First-principles data

## Ti₂HfIn (space group Cmmm)
hybrid DFT (HSE06) results
electronic DOS in a window of about ±0.4 eV centered on the Fermi energy: 0.767 states/eV per atom
frequency of the highest optical mode at Γ in the computed cell: 263.6 1/cm

## LaRh2In3 (space group P6/mmm)
SG4 results
electronic DOS in a window of about ±0.4 eV centered on the Fermi energy: 0.743 states/eV per atom